Computed values

compound  theory  result
(dimethylamino)trimethylsilane (DMATMS) at 200 °C  B3LYP-D3(BJ)  transition-state (TS) energy for the reaction on oxide 0.30 eV; reaction energy on oxide -0.83 eV
SiMe(C(C(F)(F)F)(C(F)(F)F)C(F)(F)F)Cl2, 300 °C  B3LYP-D3(BJ)  transition-state (TS) energy for the reaction on oxide 0.99 eV; reaction energy on oxide -0.58 eV
H2Ge(NMe2)2 at 130 °C  PySCF (B3LYP, small basis)  transition-state (TS) energy for the reaction on oxide 0.20 eV; reaction energy on oxide -0.50 eV; log₁₀ S (selectivity for oxide) 8.50; log₁₀(fraction of the slower surface coated) -8.02
SiCl4, 150 °C  Ours   (PBE-D3)  transition-state (TS) energy for the reaction on oxide 0.64 eV; reaction energy on oxide -0.38 eV; log10 of the saturation exposure for the hole, in Pa·s 5.88; log₁₀(fraction of the slower surface coated) -3.50